Simulation summary

Crystal; System; Theory; Remark; IP − IP_bare (each from the bulk valence band edge and averaged over both faces) [eV]
a free-standing (100) film of 6 cation layers cut from non-polar orthorhombic (Pbcn) ZrO2; indexed on a 5.0 × 5.6 × 5.2 Å cell, with 1 × (O replaced by NH) on each face per 29 Å² cell; one-shot HSE06 on r2SCAN+rVV10 orbitals and geometries; "not checked against measurements; the Pbcn crystal isn't quite a minimum; the bare film is only metastable; it may have no barrier to the lower form; sensitive to the arrangement of H; only metastable"; -1.18
freestanding (100)-oriented antipolar Pbca Hf₀.₅Zr₀.₅O₂ thin film with a thickness of 6 cation layers; Miller indices referred to a 10.0 × 5.2 × 5.1 Å cell, alternating Hf and Zr planes, 1 HCl adsorbed per 27 Å² cell on each surface; r2SCAN+rVV10; "not checked against measurements; the bare film is only metastable; sensitive to the arrangement of H"; 0.53
free-standing HfO₂ slab (parent phase: tetragonal P42/nmc, orientation: (110), cation layers: 8); H₂O adsorbed on both surfaces at 2 per 26 Å² each, indexed to lattice parameters 3.6, 3.6 and 5.2 Å; r2SCAN+rVV10; "not checked against measurements; the bare film is only metastable; it may have no barrier to the lower form; sensitive to the arrangement of H; only metastable"; -2.21